Relaxed structures from a DFT study of these cases:
- solid C2H9B3Cl2N4 (SMILES CN(C)B1NB(Cl)NB(Cl)N1); molecular crystal
- gaseous C2H9B3Cl2N4 (SMILES CN(C)B1NB(Cl)NB(Cl)N1)

They can include metastable forms, forms that only their symmetry keeps from distorting, and reference structures, such as a clean host or a free molecule. Many lattices were held, and may come from another functional.

The crystal (C2H9B3Cl2N4), relaxed in rev-vdW-DF2 with the lattice free:
{"group": "P-1", "cell": {"a": 7.796, "b": 8.04, "c": 14.727, "alpha": 75.5, "beta": 76.42, "gamma": 89.67}, "sites": [["B", "2i", 0.2249, 0.4388, 0.04], ["B", "2i", 0.3129, 0.6049, 0.1479], ["B", "2i", 0.3139, 0.9479, 0.428], ["B", "2i", 0.3285, 0.7551, 0.5846], ["B", "2i", 0.3797, 0.733, 0.9719], ["B", "2i", 0.4172, 0.2236, 0.5603], ["C", "2i", 0.0682, 0.142, 0.1044], ["C", "2i", 0.1401, 0.3845, 0.5496], ["C", "2i", 0.1495, 0.2633, 0.9325], ["C", "2i", 0.1506, 0.1929, 0.702], ["Cl", "2i", 0.1978, 0.1048, 0.3578], ["Cl", "2i", 0.2295, 0.6705, 0.7116], ["Cl", "2i", 0.3286, 0.6199, 0.2654], ["Cl", "2i", 0.475, 0.9078, 0.8687], ["H", "2i", 0.0134, 0.2655, 0.9218], ["H", "2i", 0.0318, 0.1162, 0.7039], ["H", "2i", 0.0335, 0.3122, 0.5348], ["H", "2i", 0.0696, 0.1604, 0.1755], ["H", "2i", 0.0715, 0.8786, 0.8967], ["H", "2i", 0.0765, 0.4735, 0.592], ["H", "2i", 0.1056, 0.2944, 0.7394], ["H", "2i", 0.1128, 0.9082, 0.5589], ["H", "2i", 0.1359, 0.0227, 0.0973], ["H", "2i", 0.1866, 0.3597, 0.1945], ["H", "2i", 0.2008, 0.1373, 0.9259], ["H", "2i", 0.2193, 0.4629, 0.4803], ["H", "2i", 0.2321, 0.1084, 0.7434], ["H", "2i", 0.2324, 0.3619, 0.873], ["H", "2i", 0.2992, 0.5834, 0.8907], ["H", "2i", 0.4403, 0.3768, 0.4145], ["H", "2i", 0.4417, 0.8511, 0.076], ["H", "2i", 0.4663, 0.0443, 0.686], ["N", "2i", 0.1526, 0.288, 0.0265], ["N", "2i", 0.2326, 0.4583, 0.1349], ["N", "2i", 0.2341, 0.8738, 0.5276], ["N", "2i", 0.2474, 0.2698, 0.6031], ["N", "2i", 0.3007, 0.5856, 0.9593], ["N", "2i", 0.384, 0.7454, 0.0662], ["N", "2i", 0.4817, 0.8995, 0.3853], ["N", "2i", 0.496, 0.7059, 0.5416]]}

A free molecule (3 B, 2 C, 2 Cl, 9 H and 4 N atoms), relaxed in rev-vdW-DF2:
20
pbc="F F F"
H -2.91 2.523 -1.017
H -0.278 -0.565 -2.065
H -0.266 1.037 1.875
H 1.041 -0.319 2.398
H 2.632 -0.7 1.694
H 1.476 -2.007 2.065
H 1.261 -1.676 -1.594
H 1.457 -2.845 -0.265
H 2.727 -1.637 -0.596
Cl -2.3 0.953 -3.387
Cl -2.301 3.036 1.779
B -1.647 0.968 -1.726
B -1.651 1.891 0.573
B -0.039 0.034 -0.014
N -2.168 1.88 -0.758
N -0.61 0.075 -1.351
N -0.615 0.987 0.923
N 1 -0.867 0.35
C 1.559 -0.972 1.686
C 1.633 -1.796 -0.57

A free molecule (3 B, 2 C, 2 Cl, 9 H and 4 N atoms), relaxed in rev-vdW-DF2:
20
pbc="F F F"
H 0.024 -2.783 2.847
H 2.128 -0.29 0.216
H -2.123 -0.227 0.313
H -2.098 0.883 -1.32
H -1.129 1.372 -2.72
H -1.39 2.52 -1.38
H 2.08 1.317 -0.931
H 1.094 2.697 -1.444
H 1.357 1.333 -2.562
Cl 2.803 -2.227 2.201
Cl -2.766 -2.173 2.301
B 1.253 -1.585 1.594
B -1.226 -1.568 1.632
B 0 -0.037 0.038
N 0.018 -2.073 2.121
N 1.23 -0.59 0.583
N -1.22 -0.58 0.614
N -0.008 0.958 -0.98
C -1.212 1.455 -1.621
C 1.186 1.597 -1.502
